Simulation summary

Task: estimate the r2SCAN result for a neutral Cr vacancy in CrAu5 (Cmmm) (24-atom cell).
Answer: electronic density of states near the Fermi level (within about 0.4 eV) 0.347 states/eV per atom, spin polarisation near the Fermi level 1.85 %, total spin moment m$_s$ of the cell 4.499 μ_B and maximum local spin moment 3.970 μ_B

Task: estimate the HSE06 result for neutral V$_{\mathrm{Pt}}$ (next to 6 Cu and 6 Pt) in trigonal Pt$_7$Cu$_2$ (P$\bar{3}$1m, trigonal) (27-atom simulation cell).
Answer: electronic density of states near the Fermi level (within about 0.4 eV) 0.685 states/eV per atom

Q: What does MS-PBEl give for Sn substituting for In in CsCl-type RhIn (Pm-3m) (1 in 16)?
A: The electronic density of states near the Fermi level (within about 0.4 eV) is 0.537 states/eV per atom.

Q: What does PBEsol give for neutral V$_{\mathrm{O}}$ (site 2 of 5) in orthorhombic Y$_3$WO$_7$ (C222$_1$, orthorhombic) (44-atom simulation cell)?
A: The electronic density of states near the Fermi level (within about 0.4 eV) is 0.053 states/eV per atom.

Task: estimate the LDA result for Bi$_{\mathrm{Sb}}$ (site 3 of 3) in tetragonal Y$_2$ZnSb$_4$ (P$\bar{4}$m2, tetragonal) (1 in every 16 substituted).
Answer: electronic density of states near the Fermi level (within about 0.4 eV) 0.315 states/eV per atom

Q: What does r²SCAN-L give for neutral Ru$_{\mathrm{Ir}}$ in tetragonal Hf$_3$Ru$_2$Ir (P4/mmm, tetragonal) (24-atom simulation cell)?
A: The electronic density of states near the Fermi level (within about 0.4 eV) is 0.508 states/eV per atom.

Task: estimate the MGGAC result for neutral V$_{\mathrm{B}}$ in orthorhombic BaPd$_4$B (Pnma, orthorhombic) (24-atom simulation cell).
Answer: electronic density of states near the Fermi level (within about 0.4 eV) 0.306 states/eV per atom

Task: estimate the optB86b-vdW result for a neutral B interstitial in Ca2PdZn7 (P-4m2) (30-atom cell).
Answer: electronic density of states near the Fermi level (within about 0.4 eV) 0.427 states/eV per atom

Task: estimate the SCAN result for tetragonal Sr$_2$RhAuN (P4/mmm, tetragonal).
Answer: electronic density of states near the Fermi level (within about 0.4 eV) 0.372 states/eV per atom

Q: What does LDA give for Zn$_{\mathrm{Si}}$ in A15 W$_3$Si (Pm$\bar{3}$n, cubic) (1 in every 8 substituted)?
A: The electronic density of states near the Fermi level (within about 0.4 eV) is 0.435 states/eV per atom.

Task: estimate the r2SCAN result for neutral As$_{\mathrm{Rh}}$ in rhombohedral Ca$_2$Rh$_3$As (R$\bar{3}$m, rhombohedral) (24-atom simulation cell).
Answer: electronic density of states near the Fermi level (within about 0.4 eV) 0.456 states/eV per atom

Task: estimate the PBEsol result for Ga substituting for B in AlB2-type ScB2 (P6/mmm) (1 in 16).
Answer: electronic density of states near the Fermi level (within about 0.4 eV) 0.313 states/eV per atom

Task: estimate the PBEsol result for N$_{\mathrm{C}}$ (next to 2 Nb and 2 Si) in monoclinic NbSi$_2$C$_3$ (Cm, monoclinic) (1 in every 15 substituted).
Answer: electronic density of states near the Fermi level (within about 0.4 eV) 0.346 states/eV per atom

Task: estimate the r²SCAN+rVV10 result for trigonal TaW$_3$S$_7$Te (P3m1, trigonal).
Answer: electronic density of states near the Fermi level (within about 0.4 eV) 0.205 states/eV per atom

Q: What does SOGGA11 give for neutral Ba$_{\mathrm{i}}$ in tetragonal Ba$_2$PtZn$_3$Ga$_4$ (P$\bar{4}$m2, tetragonal) (30-atom simulation cell)?
A: The electronic density of states near the Fermi level (within about 0.4 eV) is 0.500 states/eV per atom.

Q: What does HSE06 give for Co substituting for Ni in L10 NiPt (P4/mmm) (1 in 16) (remark: doubtful: the run may have ended in a false, metastable or unconverged electronic or spin state)?
A: The electronic density of states near the Fermi level (within about 0.4 eV) is 0.310 states/eV per atom, the spin polarisation near the Fermi level is -32.54 %, the total spin moment m$_s$ of the cell is 26.56 μ_B and the maximum local spin moment is 2.461 μ_B.

Task: estimate the HSE06 result for Cd substituting for In in LaNi2In (Pmma) (1 in 8).
Answer: electronic density of states near the Fermi level (within about 0.4 eV) 0.418 states/eV per atom

Task: estimate the r2SCAN result for Sb$_{\mathrm{Sn}}$ (site 2 of 3) in trigonal AuCu$_5$Sn$_6$ (P$\bar{3}$m1, trigonal) (16.7% Sb substitution).
Answer: electronic density of states near the Fermi level (within about 0.4 eV) 0.343 states/eV per atom

Q: What does rev-vdW-DF2 give for Hg$_{\mathrm{Zn}}$ in rhombohedral ScHf$_2$Rh$_4$Zn (R$\bar{3}$m, rhombohedral) (1 in every 4 substituted)?
A: The electronic density of states near the Fermi level (within about 0.4 eV) is 0.563 states/eV per atom.

Task: estimate the PBEsol result for Se$_{\mathrm{O}}$ in tetragonal Cu$_6$ZnO$_8$ (I4/mmm, tetragonal) (1 in every 16 substituted).
Answer: electronic density of states near the Fermi level (within about 0.4 eV) 0.440 states/eV per atom

Q: What does PBEsol give for neutral V$_{\mathrm{Y}}$ in trigonal YScSb$_2$ (P$\bar{3}$m1, trigonal) (36-atom simulation cell)?
A: The electronic density of states near the Fermi level (within about 0.4 eV) is 0.323 states/eV per atom.

Task: estimate the HSE06 result for Nb$_{\mathrm{V}}$ in B2 VRu (Pm$\bar{3}$m, cubic) (1 in every 16 substituted).
Answer: electronic density of states near the Fermi level (within about 0.4 eV) 0.726 states/eV per atom

Task: estimate the HSE06 result for orthorhombic Mg$_3$Ga$_{13}$ (Amm2, orthorhombic) (remark: doubtful).
Answer: electronic density of states near the Fermi level (within about 0.4 eV) 0.363 states/eV per atom

Task: estimate the AM05 result for monoclinic AgBi$_2$F$_8$ (C2/m, monoclinic) (remark: doubtful: the average over energy may be far from the value at the Fermi level itself, and can even change the other way).
Answer: electronic density of states near the Fermi level (within about 0.4 eV) 0.340 states/eV per atom

Task: estimate the PBEsol result for neutral v$_{\mathrm{Sn}}$ in tetragonal V$_3$Sn (P4/mmm, tetragonal) (32-atom simulation cell).
Answer: electronic density of states near the Fermi level (within about 0.4 eV) 1.020 states/eV per atom

Task: estimate the r²SCAN+D3(BJ) result for Si$_{\mathrm{C}}$ in Nb$_2$GaC MAX phase (1 in every 8 substituted).
Answer: electronic density of states near the Fermi level (within about 0.4 eV) 0.425 states/eV per atom

Task: estimate the HSEsol result for monoclinic NbSn$_3$S$_8$ (P2/m, monoclinic).
Answer: electronic density of states near the Fermi level (within about 0.4 eV) 0.133 states/eV per atom

Task: estimate the r2SCAN result for orthorhombic Pd$_2$Sn (Pnma, orthorhombic).
Answer: electronic density of states near the Fermi level (within about 0.4 eV) 0.326 states/eV per atom

Q: What does SCAN+rVV10 give for neutral Xe$_{\mathrm{i}}$ in tetragonal HfZrGe$_2$As$_2$ (P4mm, tetragonal) (24-atom simulation cell)?
A: The electronic density of states near the Fermi level (within about 0.4 eV) is 0.291 states/eV per atom.

Task: estimate the r2SCAN result for a neutral Mg-on-Au antisite (next to 6 Au and 8 Mg) in Mg4Au3Ge (P4/mmm) (32-atom cell).
Answer: electronic density of states near the Fermi level (within about 0.4 eV) 0.266 states/eV per atom

Q: What does r²SCAN+D3(BJ) give for Nb$_{\mathrm{Ta}}$ in tetragonal Ta$_2$Pt$_9$Al (P4/mmm, tetragonal) (1 in every 4 substituted)?
A: The electronic density of states near the Fermi level (within about 0.4 eV) is 0.596 states/eV per atom.

Task: estimate the r²SCAN+rVV10 result for Li substituting for Au (next to 9 Au and 3 Cu) in Au5Cu (P-62m) (1 in 30) (remark: doubtful: the average over energy may be far from the value at the Fermi level itself, and can even change the other way).
Answer: electronic density of states near the Fermi level (within about 0.4 eV) 0.312 states/eV per atom